crystal	space group	system	method	remark	result
gas-phase ligand exchange Cu(P(CH3)3)(acac) + SiH3N(CH3)2 → Cu(N(CH3)2)(P(CH3)3) + SiH3OC(CH3)(CHC(CH3)(O))	-	acac: acetylacetonate	transition-state theory with Eckart tunneling on PBE0-D3(BJ)//ωB97X-D3(BJ)	not checked against measurements; in ωB97M-V at 300 °C it's limited by the products' separation, so only an upper bound	log10(k_∞/cm³ molecule⁻¹ s⁻¹) at 100 °C -26.2; log10(k_∞/cm³ molecule⁻¹ s⁻¹) at 200 °C -22.6; log10(k_∞/cm³ molecule⁻¹ s⁻¹) at 300 °C -20.3; log10(k_∞/cm³ molecule⁻¹ s⁻¹) at 400 °C -19.0
rutile-phase TiO₂ containing 1 Zn and 1 W in place of Ti atoms per 16 formula units	-	minimum-energy configuration among those tried, full stress relaxation, space group 42, ideal-rutile a ≤ b, no domain walls, at 0 K, fixed strain	DFT (LDA)	the same calculation in r2SCAN+rVV10 missed its lab check; undoped rutile TiO2 comes out much too soft	b-axis relative permittivity between −1 and +1 MV/cm 161; induced dielectric polarization P_ind (E ∥ b, 1 MV/cm) 14.18 μC/cm²; charged energy density for a b-axis field of 1 MV/cm 6.49 J/cm³
Si vacancy near the interface of a pseudomorphically strained Si layer on Si₀.₇₅Ge₀.₂₅(001)	-	2.0 Å deep on the Si side of interface 1, 4 Si bonds at the site	hybrid DFT (HSE06)	one site in one model	net magnetic moment (spin only) in charge state -1 1 μ_B; shortest Si-Si distance across the vacancy in charge state -1 2.75 Å; largest local magnetic moment by Hirshfeld analysis, on Si, charge state -1 0.27 μ_B
P diffusion along the Σ5 (210)[001] symmetric tilt grain boundary in fcc Rh	-	-	DFT (PBEsol)	the same calculation in r2SCAN missed its lab check	activation energy for diffusion along [001] (including any defect formation energy) 1.52 eV; activation energy for diffusion along [12̄0] (including any defect formation energy) 1.95 eV; activation energy difference relative to bulk diffusion, along the easiest direction -0.99 eV; Q_gb − Q_v + E_seg (minimum over directions, E_seg < 0 for segregation) -2.87 eV
sapphire (Al₂O₃)	-	Zn(Al) center, spin state with total moment 1 μB for defect charge 0 and 0 μB for defect charge -1	HISS	the carrier changes its orbital on the way; from an extrapolated curve; such barriers missed their lab check, and real ones can be far lower	hole capture barrier E_b (classical, CCD, initial charge state q = -1) 0.01 eV
Au_6 on hydroxylated monoclinic HfO₂(1̄11), terminal OH density 2.3 nm⁻², bridging OH density 2.3 nm⁻²	-	minimum-energy configuration found, non-reacted with the surface	rev-vdW-DF2	the same calculation in r2SCAN+rVV10 missed its lab check; rests on an intact structure that is metastable against reacting with the surface; the flat form isn't level	cluster binding energy per atom vs. separated adatoms on the surface (positive = bound) 1.39 eV; E_(N−1) + E_1 − E_N (adsorbed clusters and isolated adatom) 2.01 eV; energy per atom relative to the bulk metal 1.00 eV; E_b = (E_slab + n E_atom − E_cluster/slab)/n 2.37 eV; fragmentation energy into adsorbed clusters of 4 and 2 atoms 0.43 eV; fragmentation energy into adsorbed clusters of 3 and 3 atoms 2.16 eV
In-Ga-Zn oxide (amorphous, 1:1:2 metal atomic ratio)	-	O atom (neighbours Zn at 1.88 Å (which has 3 O), Zn at 1.98 Å (4 O), Zn at 2.07 Å (4 O), In at 2.17 Å (6 O); 3.48 Å from the defect) at an O vacancy with one H 4.3 Å away (charge -1; as H on metal; the missing O was bonded to 2 In and 2 Zn; the metals nearest to the vacant site are In at 1.7 Å, Zn at 1.9 Å, Zn at 2.0 Å, Zn at 2.6 Å and Zn at 3.3 Å)	DFT (r2SCAN)	not checked against measurements; a learned potential made the glass; it may ionize in a larger cell; metals trap two of the electrons, and in HSE06 such forms are almost never as stable as charge +1; includes a lasting rearrangement of the glass; without the cell's charged background, about 0.2 eV higher per unit of positive charge; with the core hole its sign may differ	O 1s binding energy shift without final-state effects, relative to the O average in the defect-free film 0.23 eV; initial-state ΔBE(O 1s) vs. the same atom without the defect 0.90 eV
SiO₂(0001) (α-quartz, bare, siloxane termination)	-	reaction WF6 → WF5* + F* (dissociative adsorption), in-plane supercell area of 1.44 nm²	HSE06-D3(BJ)//r2SCAN+rVV10	another bond may react more easily; may be largely strain; one edge is a state of the slab's back	calculated band gap E_g of the thin slab with its surface states in the product-adsorbed configuration 5.12 eV
a Si dangling bond (backed by three C) near the interface of SiO2 on 4H-SiC(11-20)	-	0.8 Å into the 4H-SiC from interface 1, total charge 0, reaction: Si-H + H2O → Si-OH + H2	HISS	one path at one site in one model; the products have a lower arrangement; not checked against measurements	E_final − [E(isolated neutral passivated site) + E(H₂O, gas)] 1.12 eV
the reaction HF* → F* + H* on Al-terminated Al3Ti(110) precovered with 15.0 F per nm²	-	1.4 nm² cell	rev-vdW-DF2	this method missed its lab check on clean surfaces' barriers; the surface itself rearranges; the layer rearranges into a lower form than its reference; the layer has a lower arrangement that the search missed; the barrier may be too high, as the path starts above the reactants' lowest state; counts from the reactant's rearranged layer; the top may be too high, as its layer is in a higher form than the reactant's; may include a further rebuilding of the surface; a lower path, on which other bonds change too, may exist; the saddle is mainly another motion than the bond's breaking	activation barrier relative to the adsorbed reactant 1.63 eV
anatase TiO2	I41/amd	Al on Ti's site, net spin 2 μB at charge +1 and 1 μB at charge 0	HISS + one-dimensional multiphonon theory with HSE06 coupling	the same atoms are lower as another defect; the carrier changes its orbital on the way; the host also self-traps holes; from an extrapolated curve; such values missed their lab check badly, and real capture can be far faster	hole trapping cross-section at 300 K, direct multiphonon mechanism, trap charge 0 before capture 1.1e-14 cm²
AbA BcB-stacked Janus bilayer WSSe (Se-W-S/S-W-Se)	-	under a normal load of 1 GPa, stacking sequence read from the bottom, uppercase = anion	HSE06 on r2SCAN+rVV10 geometries	not checked against measurements	energy splitting of the two highest occupied bands at K 80 meV; average electrostatic potential at the top-layer atoms relative to the bottom-layer atoms -73.2 mV
an antiparallel bilayer of Bi2Se3 in AbCaB BaCbA stacking	-	sites lettered from the bottom, anions in capitals	optB86b-vdW	not checked against measurements; sensitive to the choice of valence shells	energy relative to AbCaB CbAcB stacking 126.23 meV per unit cell; interlayer distance between facing atomic planes 3.625 Å
In-Ga-O in the amorphous phase (In:Ga at. ratio 1:5)	-	O atom (bonded to 1 In and 2 Ga; 3.37 Å from the defect) at an O vacancy (charge +2; the missing O was bonded to 1 In and 2 Ga; nearest metals Ga at 2.5 Å, In at 2.7 Å, In at 3.4 Å, Ga at 3.6 Å and Ga at 3.7 Å)	HSE06 on r2SCAN geometries	such values missed their lab check; a learned potential made the glass; includes a lasting rearrangement of the glass	¹⁷O quadrupole coupling constant (C_Q) 5.55 MHz
heavily zinc-doped germanium (Fd-3m, 3.12% of sites substituted, 1.4×10²¹ cm⁻³)	-	periodic dopants in charge state q = 0, undoped lattice parameters from r2SCAN	DFT (r2SCAN)	not checked against measurements	calculated band gap change due to dopant-induced lattice strain alone 0.003 eV
bixbyite In₂O₃	-	nearest-neighbor N(O)–Ti(In) pair, charge +1, spin 1/2, on the In site with 6 O at a mean 2.19 Å, about C1 symmetry, nucleus: In with 5 O at 2.09 to 2.20 Å and 1 N at 2.50 Å, 2.5 Å from the atom with the most spin	DD-PBE0 on HSE06 geometries	this charge is never the stable one	C_Q(¹¹⁵In) -105 MHz; net spin within the atom's Voronoi cell 0.009 electrons